Computed values

1. Sc3Bi2 (P4/m): r2SCAN+rVV10 states at Fermi level with spin-orbit coupling 0.71 per eV per atom
2. orthorhombic SrCa2ZnO4 (Cmcm): DFT-r2SCAN gap slope with pressure 46.3 meV/GPa, calculated gap slope with log volume -4.93 eV, calculated least direct gap slope with log volume -4.93 eV, hydrostatic bulk modulus 107 GPa